PBEsol (partly with r2SCAN force constants) + T-matrix run on 4H-silicon carbide, Ir substituting for C (Ir_C), 4H phase, carbon k position, net charge +1 on the defect (remark: not checked against measurements; the defect's scattering is probably a little low; a weak resonance can come from the cell's size; from a small supercell, whose images affect the defect strongly) finished: resonance frequency for phonon scattering = 2.0 THz